At the DFT-r2SCAN level, Nb₄O₅ (space group P4₂/nmc, no. 137) shows a mass that the first step takes up as Al of 4.0 %.
According to DFT-r2SCAN, LaSi2 (space group P6/mmm) has a mass that the first step takes up as Al of 13.8 %.
According to DFT-r2SCAN, In₄MgSc₃ (space group I4/mmm, no. 139) has a mass that the first step takes up as Al of 8.7 %.
At the DFT-r2SCAN level, Fe5Ir3 (space group P4/mmm) shows a mass that the first step takes up as Al of 2.5 %.
According to DFT-r2SCAN, Al₂Cu₄Y (space group I4/mmm, no. 139) has a mass that the first step takes up as Al of 2.4 %.
According to DFT-r2SCAN, In₂OY₄ (space group I4/mmm, no. 139) has a mass that the first step takes up as Al of 1.6 %.
According to DFT-r2SCAN, Ge₂LaMg₆ (space group C2/m, no. 12) has a mass that the first step takes up as Al of 18.8 %.
According to DFT-r2SCAN, L12 Al₃Dy has a mass that the first step takes up as Al of 11.1 %.